rigid-ion Morse (force field) gives a (010)-oriented surface of monoclinic Sr$_3$Ca$_2$O$_5$ (space group C2/m, #12) (film thickness 5.2 Å) a surface energy of 1.19 J/m2. PBE predicts that a (11$\bar{2}$0)-oriented surface of trigonal YScInN$_3$ (space group P3m1, #156) (film thickness 10.1 Å) has a surface energy of 1.85 J/m2. vdW-DF-cx predicts that a nanosheet of P-Cu$_2$WS$_4$ (4 ML) has an ionization energy of 5.77 eV. LDA predicts that cubic Ba$_2$TiSnO$_6$ (space group Fm$\bar{3}$m, #225) has a density of 6.842 g/cm³, a mean distance to the nearest neighbour of 2.148 Å, a lattice constant a of 8.049 Å, a mean distance from Ti to its 6 nearest neighbours of 1.960 Å and a mean distance from Sn to its 6 nearest neighbours of 2.065 Å. PBE+D3 predicts that a (11$\bar{2}$0)-oriented surface of wurtzite InSb (film thickness 9.4 Å) has a surface energy of 0.44 J/m2. r²SCAN+D3(BJ) predicts that TaNb3O10 (space group Pm) (remark: doubtful: it includes the strain energy of another functional's geometry) has a formation energy of -2.92 eV/atom. PBE predicts that the (001) surface of LaLuO3 (space group Pnma) (11.6 Å film) has an electron affinity of 1.90 eV. r²SCAN predicts that monoclinic ZrSe$_3$ (space group P2$_1$/m, #11) has a density of states within about 0.4 eV of the Fermi level of 0.035 states/eV per atom. As measured, LuTaO4 (phase not stated) has a density of 9.75 g/cm³. r²SCAN gives tetragonal LuTaO$_4$ (space group I4$_1$/amd, #141) a density of 8.200 g/cm³, a mean distance to the nearest neighbour of 1.912 Å, a lattice constant a of 7.164 Å, a lattice constant c of 6.627 Å and a mean distance from Ta to its 4 nearest neighbours of 1.849 Å. LDA predicts that tetragonal Bi$_2$GaAlSb$_4$ (space group I$\bar{4}$2m, #121) has a formation energy of 0.16 eV/atom. LDA predicts that a nanosheet of monoclinic TiMoTe$_4$ (space group C2/m, #12) (1 monolayer) has a density of states within about 0.2 eV of the Fermi level of 0.672 states/eV per atom. PBE gives Ge-site Ga (site 2 of 2) in tetragonal SiGe$_5$N$_8$ (space group I$\bar{4}$, #82) (dopant: Ga, 20%) a net spin moment of the cell of 1 μB and a largest spin moment on one atom of 0.116 μB. PBE predicts that Pb substituting for In (site 1 of 2) in In2GaAlN4 (space group I-4) (1 in 8) has a calculated widest gap near the Fermi level of 0.532 eV and a calculated gap between filled and empty levels of 0.000 eV. In experiments on bulk PdSb (B8_1, P63/mmc), the band gap is 0 eV (a metal, no gap). optB88-vdW gives a (11$\bar{2}$0)-oriented surface of sudburyite (PdSb) (space group P6$_3$/mmc, #194) (film thickness 4.1 Å) a calculated band gap of 0.00 eV. PBEsol gives trigonal GaAlN$_2$ (space group P3m1, #156) a lattice constant a of 3.146 Å, a lattice constant c of 5.097 Å, a density of 4.739 g/cm³, a mean distance to the nearest neighbour of 1.909 Å and a shortest distance between two atoms of 1.898 Å. revPBE predicts that NaCl-type LiH has a calculated band gap of 3.12 eV.